{"formula": "altaite (PbTe)", "xc": "G0W0 with spin-orbit coupling", "calculated E_gap [eV]": 0.31, "measured": "band gap 0.3 eV (rock-salt)"}
{"formula": "CrCaTeO6", "sg": "#163", "xc": "DFT-HSE06", "calculated E_gap [eV]": 2.78}
{"formula": "CdMg2Te3", "sg": "#9", "xc": "DD-r2SCANH with spin-orbit coupling", "calculated E_gap [eV]": 3.03}
{"formula": "Mg2SrN2", "sg": "#164", "xc": "evGW0", "calculated E_gap [eV]": 3.47}
{"formula": "ordered In0.875Ga0.125Sb", "sg": "#216", "xc": "DFT-HSE06", "remark": "without spin-orbit coupling", "calculated E_gap [eV]": 0.26}
{"formula": "PbZrO4", "sg": "P2/c", "xc": "HSE06 with spin-orbit coupling", "calculated E_gap [eV]": 3.36}
{"formula": "ordered Sn0.5Ge0.5O2", "sg": "#113", "xc": "DFT-HSE06", "calculated E_gap [eV]": 3.07}
{"formula": "W12Zn11PbO48", "sg": "#5", "xc": "r2SCANh", "calculated E_gap [eV]": 2.95}
{"formula": "BaTl2Te2", "sg": "#166", "xc": "optB86b-vdW", "calculated E_gap [eV]": 1.32}
{"formula": "MnSiO3", "sg": "#15", "xc": "DFT-HSE06", "calculated E_gap [eV]": 4.21}
{"formula": "monoclinic TiBr4", "xc": "DD-RSH-CAM with spin-orbit coupling", "calculated E_gap [eV]": 5.43}
{"formula": "Zn16Ge8Si7BN32", "sg": "#1", "xc": "r2SCANh", "calculated E_gap [eV]": 0.96}
{"formula": "Li2HfSe3", "sg": "C2/m", "xc": "DFT-HSE06", "calculated E_gap [eV]": 1.96}
{"formula": "Ag2CdSnSe3S", "sg": "Cm", "xc": "DFT-HSE06", "calculated E_gap [eV]": 0.82}
{"formula": "CH5PO3N2", "sg": "P-1", "case": "start: r²SCAN", "xc": "GW (G₀W₀@r2SCAN)", "calculated E_gap [eV]": 7.89}
{"formula": "LiCuCO3", "sg": "Ibca", "xc": "DFT-r2SCAN", "calculated E_gap [eV]": 2.90}